Simulation summary

* 3C-SiC (F-43m) at a substitutional B doping level of 7.6×10²⁰/cm³ (1.56% of Si sites), neutral dopants arranged periodically, fixed undoped r2SCAN cell, without spin-orbit interaction: TASK on r2SCAN geometries (remark: not checked against measurements) height of the valence-band maximum (VBM) above the Fermi energy 0.104 eV, depth of E_F below the CB edge 2.057 eV
* γ-InSe (R3m) doped with Cd on 3.12% of the In sites (5.3×10²⁰ cm⁻³), bulk layered host, neutral dopants in periodic supercell geometry at the site neighboring 3 Se and 1 In (bottom half of the layer in z), lattice held at undoped r2SCAN+rVV10 values, site sym. 3m, w/o SOC: HSE06 on r2SCAN+rVV10 geometries (remark: not checked against measurements; another form is close in energy, and other methods may prefer it) distance of E_F below the VB edge (undoped host, equal number of holes, jellium countercharge) 0.333 eV
* vanadium-doped 2H-WS2 (P63/mmc) at a doping level of 5.7×10²⁰ atoms/cm³ (3.12% W-site substitution), bulk layered structure, periodically repeated neutral impurities, r2SCAN+rVV10 lattice of the pure host, spin-orbit coupling not included: LAK on r2SCAN+rVV10 geometries (remark: not checked against measurements) height of the valence-band maximum (VBM) above the Fermi energy 0.329 eV, depth of E_F below the CB edge 1.474 eV
* F-43m GaP host with carbon incorporated at 3.12% of the phosphorus lattice positions (7.7×10²⁰ cm⁻³), neutral dopants arranged periodically, fixed undoped r2SCAN cell, without spin-orbit interaction: r2SCAN (remark: not checked against measurements) rigid-band Fermi energy measured downward from the valence band edge of the dopant-free host at matched hole density 0.216 eV, DOS(E_F) of the pristine host under equivalent rigid-band hole doping 5.5e+21 per eV per cm³
* ZnTe (F-43m) with P on 6.25% of the Te sites (1.1×10²¹ cm⁻³), periodic array of neutral dopants, at the undoped r2SCAN+rVV10 lattice, no spin-orbit coupling: r2SCAN (remark: not checked against measurements) distance of E_F below the VB edge (undoped host, equal number of holes, jellium countercharge) 0.250 eV
* Be-substituted 3C-SiC (F-43m) at a doping level of 1.5×10²¹ atoms/cm³ (3.12% of Si lattice positions), neutral dopants in a periodic supercell, lattice constants fixed at the undoped r2SCAN values, 3m site symmetry, without SOC: LAK on r2SCAN geometries (remark: not checked against measurements; another form is close in energy, and other methods may prefer it) distance of E_F below the VB edge (undoped host, equal number of holes, jellium countercharge) 0.162 eV
* P-4m2 GaAlAs2 doped with 1.4×10²¹ cm⁻³ Mg (12.5% of the Ga sites), atomically ordered alloy, neutral dopants on a regular lattice, r2SCAN cell of the dopant-free crystal, SOC off: TASK on r2SCAN geometries (remark: not checked against measurements) distance of E_F below the VB edge (undoped host, equal number of holes, jellium countercharge) 0.294 eV
* heavily beryllium-doped AlSb (F-43m, 1.1×10²¹ dopant atoms/cm³ on 6.25% of the aluminum sites), periodically repeated neutral impurity, at the pure host's r2SCAN+rVV10 lattice constants, SOC not included: r2SCAN (remark: not checked against measurements) rigid-band Fermi energy measured downward from the valence band edge of the dopant-free host at matched hole density 0.272 eV, DOS(E_F) of the pristine host under equivalent rigid-band hole doping 6.2e+21 per eV per cm³
* F-43m AlP host with magnesium incorporated at 1.56% of the aluminum lattice positions (3.8×10²⁰ cm⁻³), neutral dopants arranged periodically, fixed undoped r2SCAN cell, without spin-orbit interaction: LAK on r2SCAN geometries (remark: not checked against measurements) rigid-band Fermi energy measured downward from the valence band edge of the dopant-free host at matched hole density 0.080 eV, DOS(E_F) of the pristine host under equivalent rigid-band hole doping 7e+21 per eV per cm³
* F-43m AlSb host with beryllium incorporated at 3.12% of the aluminum lattice positions (5.4×10²⁰ cm⁻³), periodically repeated neutral impurity, at the pure host's r2SCAN+rVV10 lattice constants, SOC not included: TASK on r2SCAN geometries (remark: not checked against measurements) rigid-band Fermi energy measured downward from the valence band edge of the dopant-free host at matched hole density 0.181 eV, DOS(E_F) of the pristine host under equivalent rigid-band hole doping 4.5e+21 per eV per cm³
* Sb-substituted 2H-WSe2 (P63/mmc, 2.08% of Se replaced, N_Sb = 6.7×10²⁰ cm⁻³), bulk layered structure, periodically repeated neutral impurities, r2SCAN+rVV10 lattice of the pure host, spin-orbit coupling not included: LAK on r2SCAN+rVV10 geometries (remark: not checked against measurements; the sampled k-points may miss some valleys) height of the valence-band maximum (VBM) above the Fermi energy 0.249 eV, depth of E_F below the CB edge 1.400 eV
* BAs (F-43m) with Si on 6.25% of the As sites (2.3×10²¹ cm⁻³), periodic array of neutral dopants, at the undoped r2SCAN lattice, no spin-orbit coupling: HSE06 on r2SCAN geometries (remark: not checked against measurements; the Fermi level is uncertain) height of the valence-band maximum (VBM) above the Fermi energy 0.574 eV, depth of E_F below the CB edge 2.244 eV
* γ-InSe (R3m) with 6.25 % of the In atoms substituted by Cd, i.e. 1.1×10²¹ Cd per cm³, bulk layered host, neutral dopants in periodic supercell geometry at the site neighboring 3 Se and 1 In (bottom half of the layer in z), lattice held at undoped r2SCAN+rVV10 values, site sym. 3m, w/o SOC: r2SCAN on r2SCAN+rVV10 geometries (remark: not checked against measurements; another form is close in energy, and other methods may prefer it) height of the valence-band maximum (VBM) above the Fermi energy 0.359 eV, depth of E_F below the CB edge 1.106 eV
* F-43m InSb host with germanium incorporated at 3.12% of the antimony lattice positions (4.5×10²⁰ cm⁻³), periodically repeated neutral impurity, at the pure host's r2SCAN+rVV10 lattice constants, SOC not included: LAK on r2SCAN geometries (remark: not checked against measurements) height of the valence-band maximum (VBM) above the Fermi energy 0.195 eV, depth of E_F below the CB edge 0.509 eV
* F-43m CdTe host with lithium incorporated at 6.25% of the cadmium lattice positions (9.0×10²⁰ cm⁻³), periodically repeated neutral impurity, at the pure host's r2SCAN+rVV10 lattice constants, SOC not included: r2SCAN (remark: not checked against measurements) height of the valence-band maximum (VBM) above the Fermi energy 0.185 eV, depth of E_F below the CB edge 1.535 eV
* heavily cadmium-doped SiGe (F-43m, 1.5×10²¹ dopant atoms/cm³ on 6.25% of the germanium sites), atomically ordered alloy, neutral dopants on a regular lattice, r2SCAN cell of the dopant-free crystal, SOC off: LAK on r2SCAN geometries (remark: not checked against measurements) rigid-band Fermi energy measured downward from the valence band edge of the dopant-free host at matched hole density 0.660 eV, DOS(E_F) of the pristine host under equivalent rigid-band hole doping 7.8e+21 per eV per cm³
* diamond (Fd-3m) with B_C defects at a concentration of 5.5×10²¹ cm⁻³ (site fraction 3.12%), neutral dopants arranged periodically, fixed undoped r2SCAN cell, without spin-orbit interaction: HSE06 on r2SCAN geometries (remark: not checked against measurements) distance of E_F below the VB edge (undoped host, equal number of holes, jellium countercharge) 0.880 eV
* InP (F-43m) with Ca on 6.25% of the In sites (1.2×10²¹ cm⁻³), periodic array of neutral dopants, at the undoped r2SCAN+rVV10 lattice, no spin-orbit coupling: LAK on r2SCAN geometries (remark: not checked against measurements) height of the valence-band maximum (VBM) above the Fermi energy 0.193 eV, depth of E_F below the CB edge 1.933 eV
* GaSb (F-43m) with C on 3.12% of the Sb sites (5.5×10²⁰ cm⁻³), periodic array of neutral dopants, at the undoped r2SCAN+rVV10 lattice, no spin-orbit coupling: r2SCAN (remark: not checked against measurements) distance of E_F below the VB edge (undoped host, equal number of holes, jellium countercharge) 0.253 eV
* F-43m GaSb host with germanium incorporated at 1.56% of the antimony lattice positions (2.7×10²⁰ cm⁻³), periodically repeated neutral impurity, at the pure host's r2SCAN+rVV10 lattice constants, SOC not included: LAK on r2SCAN geometries (remark: not checked against measurements) rigid-band Fermi energy measured downward from the valence band edge of the dopant-free host at matched hole density 0.164 eV, DOS(E_F) of the pristine host under equivalent rigid-band hole doping 2.6e+21 per eV per cm³
* CdTe (F-43m) with N on 1.56% of the Te sites (2.3×10²⁰ cm⁻³), periodic array of neutral dopants, at the undoped r2SCAN+rVV10 lattice, no spin-orbit coupling: TASK on r2SCAN geometries (remark: not checked against measurements) distance of E_F below the VB edge (undoped host, equal number of holes, jellium countercharge) 0.081 eV
* Ge (Fd-3m) with Be on 1.56% of the Ge sites (6.8×10²⁰ cm⁻³), periodic array of neutral dopants, at the undoped r2SCAN lattice, no spin-orbit coupling, conduction band edge taken at L: r2SCAN (remark: not checked against measurements) rigid-band Fermi energy measured downward from the valence band edge of the dopant-free host at matched hole density 0.495 eV, DOS(E_F) of the pristine host under equivalent rigid-band hole doping 4.8e+21 per eV per cm³
* heavily nitrogen-doped ZnTe (F-43m, 1.1×10²¹ dopant atoms/cm³ on 6.25% of the tellurium sites), periodically repeated neutral impurity, at the pure host's r2SCAN+rVV10 lattice constants, SOC not included: HSE06 on r2SCAN geometries (remark: not checked against measurements) rigid-band Fermi energy measured downward from the valence band edge of the dopant-free host at matched hole density 0.255 eV, DOS(E_F) of the pristine host under equivalent rigid-band hole doping 6.8e+21 per eV per cm³
* F-43m AlAs host with zinc incorporated at 1.56% of the aluminum lattice positions (3.4×10²⁰ cm⁻³), neutral dopants arranged periodically, fixed undoped r2SCAN cell, without spin-orbit interaction: r2SCAN (remark: not checked against measurements) distance of E_F below the VB edge (undoped host, equal number of holes, jellium countercharge) 0.090 eV
* F-43m AlSb host with magnesium incorporated at 3.12% of the aluminum lattice positions (5.4×10²⁰ cm⁻³), periodically repeated neutral impurity, at the pure host's r2SCAN+rVV10 lattice constants, SOC not included: LAK on r2SCAN geometries (remark: not checked against measurements) distance of E_F below the VB edge (undoped host, equal number of holes, jellium countercharge) 0.180 eV
* InAlP2 (P-4m2) with Cd on 3.12% of the In sites (3.4×10²⁰ cm⁻³), ordered alloy, periodic array of neutral dopants, at the undoped r2SCAN lattice, no spin-orbit coupling: r2SCAN (remark: not checked against measurements) distance of E_F below the VB edge (undoped host, equal number of holes, jellium countercharge) 0.151 eV
* P-4m2 phase of GaAlAs2 with zinc substituted for 6.25% of its gallium atoms (6.8×10²⁰ dopants per cm³), atomically ordered alloy, neutral dopants on a regular lattice, r2SCAN cell of the dopant-free crystal, SOC off: LAK on r2SCAN geometries (remark: not checked against measurements) height of the valence-band maximum (VBM) above the Fermi energy 0.179 eV, depth of E_F below the CB edge 1.967 eV
* vanadium-doped 2H-MoSe2 (P63/mmc) at a doping level of 6.7×10²⁰ atoms/cm³ (4.17% Mo-site substitution), bulk layered structure, periodically repeated neutral impurities, r2SCAN+rVV10 lattice of the pure host, spin-orbit coupling not included: TASK on r2SCAN+rVV10 geometries (remark: not checked against measurements) rigid-band Fermi energy measured downward from the valence band edge of the dopant-free host at matched hole density 0.305 eV, DOS(E_F) of the pristine host under equivalent rigid-band hole doping 3.7e+21 per eV per cm³
* heavily magnesium-doped AlAs (F-43m, 1.4×10²¹ dopant atoms/cm³ on 6.25% of the aluminum sites), neutral dopants arranged periodically, fixed undoped r2SCAN cell, without spin-orbit interaction: r2SCAN (remark: not checked against measurements) height of the valence-band maximum (VBM) above the Fermi energy 0.189 eV, depth of E_F below the CB edge 1.978 eV
* GaP (F-43m) with Zn on 3.12% of the Ga sites (7.7×10²⁰ cm⁻³), periodic array of neutral dopants, at the undoped r2SCAN lattice, no spin-orbit coupling: TASK on r2SCAN geometries (remark: not checked against measurements) height of the valence-band maximum (VBM) above the Fermi energy 0.220 eV, depth of E_F below the CB edge 2.556 eV
* heavily arsenic-doped ZnTe (F-43m, 1.1×10²¹ dopant atoms/cm³ on 6.25% of the tellurium sites), periodically repeated neutral impurity, at the pure host's r2SCAN+rVV10 lattice constants, SOC not included: r2SCAN (remark: not checked against measurements) rigid-band Fermi energy measured downward from the valence band edge of the dopant-free host at matched hole density 0.252 eV, DOS(E_F) of the pristine host under equivalent rigid-band hole doping 7e+21 per eV per cm³
* SiGe (F-43m) with Zn on 6.25% of the Si sites (1.5×10²¹ cm⁻³), ordered alloy, periodic array of neutral dopants, at the undoped r2SCAN lattice, no spin-orbit coupling: r2SCAN (remark: not checked against measurements) distance of E_F below the VB edge (undoped host, equal number of holes, jellium countercharge) 0.668 eV